{"formula": "C16H18Br2N2NiO2S4", "sg": "P-1", "xc": "r2SCAN+rVV10", "site moments (N) [μB]": 0.04, "site moments (Ni) [μB]": 1.45}
{"formula": "C24H32CuN8O4S2", "sg": "P-1", "xc": "r2SCAN+rVV10", "site moments (Cu) [μB]": 0.68}
{"formula": "Mg5MnCl12", "sg": "C2/m", "xc": "r2SCAN+U+rVV10", "site moments (Mn) [μB]": 4.49}
{"formula": "KCuVCl5", "sg": "C2/c", "xc": "r2SCAN+U", "site moments (Cu) [μB]": -0.13, "site moments (V) [μB]": 1.90}
{"formula": "Ca3RuO6", "sg": "P21/c", "xc": "r2SCAN meta-GGA", "site moments (Ru) [μB]": 1.11}
{"formula": "MnSn2F6", "sg": "C2/c", "xc": "r2SCAN+U", "site moments (Mn) [μB]": 4.19}
{"formula": "Cs2UBr6", "sg": "Fm-3m", "xc": "r2SCAN+U", "site moments (U) [μB]": 1.96}
{"formula": "InPuSn2Br8", "sg": "P2/m", "xc": "r2SCAN+rVV10", "site moments (Pu) [μB]": 4.82}
{"formula": "Mn4BiSb3", "sg": "Pmm2", "xc": "r2SCAN meta-GGA", "site moments (Bi) [μB]": -0.18}
{"formula": "Rb3CuCd2Cl9", "sg": "P-3m1", "xc": "r2SCAN+rVV10", "site moments (Cu) [μB]": 0.55}
{"formula": "Pd2PtAu", "sg": "R-3m", "xc": "r2SCAN meta-GGA", "site moments (Pd) [μB]": 0.30, "site moments (Pt) [μB]": 0.40}
{"formula": "GdSi3N5", "sg": "P212121", "xc": "r2SCAN meta-GGA", "site moments (Gd) [μB]": 6.88}
{"formula": "Fe2NiB2", "sg": "P4/mbm", "xc": "r2SCAN meta-GGA", "site moments (Fe) [μB]": 2.30, "site moments (Ni) [μB]": 0.55, "site moments (B) [μB]": -0.05}
{"formula": "RbPb2NpBr8", "sg": "P2/m", "xc": "r2SCAN+U", "site moments (Np) [μB]": 3.78}
{"formula": "Ta2NbFe8Al", "sg": "P3m1", "xc": "r2SCAN meta-GGA", "site moments (Nb) [μB]": -0.37, "site moments (Al) [μB]": -0.10}
{"formula": "BaRuSi", "sg": "Cmcm", "xc": "r2SCAN+rVV10", "site moments (Ba) [μB]": 0.03, "site moments (Ru) [μB]": -0.03}
{"formula": "Mn3FeNi12", "sg": "P4/mmm", "xc": "r2SCAN meta-GGA", "site moments (Fe) [μB]": 3.16}
{"formula": "Na3LaCe2S6", "sg": "C2/m", "xc": "r2SCAN+rVV10", "site moments (Ce) [μB]": 0.99}
{"formula": "Tl2NiBr6", "sg": "Fm-3m", "xc": "r2SCAN+U+rVV10", "site moments (Ni) [μB]": 1.04, "site moments (Br) [μB]": -0.12}
{"formula": "CsPbNpTe3", "sg": "P21/m", "xc": "r2SCAN+rVV10", "site moments (Np) [μB]": 3.83}
{"formula": "MgCoZn2", "sg": "I4/mmm", "xc": "r2SCAN meta-GGA", "site moments (Co) [μB]": 1.38, "site moments (Zn) [μB]": -0.04}
{"formula": "TiCrFeAl", "sg": "F-43m", "xc": "r2SCAN meta-GGA", "site moments (Ti) [μB]": -0.17, "site moments (Cr) [μB]": 2.94}
{"formula": "La2MnVO6", "sg": "P21/c", "xc": "r2SCAN+U", "site moments (Mn) [μB]": 4.10, "site moments (V) [μB]": 0.94}
{"formula": "Li4AmAs2", "sg": "R-3m", "xc": "r2SCAN meta-GGA", "site moments (Am) [μB]": 6.59, "site moments (As) [μB]": -0.06}
{"formula": "NiPt4Al", "sg": "Cmmm", "xc": "r2SCAN meta-GGA", "site moments (Ni) [μB]": 0.92}
{"formula": "Sr4Nb3MoO12", "sg": "Im-3m", "xc": "r2SCAN+U", "site moments (Nb) [μB]": -0.24, "site moments (Mo) [μB]": 1.47}
{"formula": "Cs2TaCl6", "sg": "Fm-3m", "xc": "r2SCAN+rVV10", "site moments (Ta) [μB]": 0.55}
{"formula": "ScCo4Zn8", "sg": "I4/mmm", "xc": "r2SCAN meta-GGA", "site moments (Sc) [μB]": 0.03, "site moments (Co) [μB]": 1.54}
{"formula": "CuGaCrO4", "sg": "P4122", "xc": "r2SCAN+U", "site moments (Cu) [μB]": -0.69, "site moments (Cr) [μB]": 2.41}
{"formula": "Y2CoRuGa", "sg": "Imm2", "xc": "r2SCAN meta-GGA", "site moments (Y) [μB]": -0.06, "site moments (Co) [μB]": 1.48, "site moments (Ru) [μB]": 0.41}
{"formula": "Pu2Cl3F2", "sg": "C2/m", "xc": "r2SCAN+U", "site moments (Pu) [μB]": 4.81}
{"formula": "FeNi3", "sg": "Pnma", "xc": "r2SCAN meta-GGA", "site moments (Fe) [μB]": 3.04, "experimental value": "FeNi3 (phase not stated): ordered moment = 2.97 μB (for Fe, ordered alloy, order about 0.9 assumed, neutron diffraction)"}